Calculated properties

Zr3Ni (Cmcm), (111) surface, treated as non-magnetic by r²SCAN (remark: perhaps lowered by a distortion) => surface energy σ 1.65 J m-2
PtOsP8F24 (R3m), (12-32) surface by r2SCAN+rVV10 => surface energy σ 0.10 J m-2
Sc5Hf2Ta3Os10 (R-3m), (11-23) surface by r²SCAN => surface energy σ 2.98 J m-2
Pb3ZnTi4O12 (R3), (10-11) surface by r²SCAN => surface energy σ 0.75 J m-2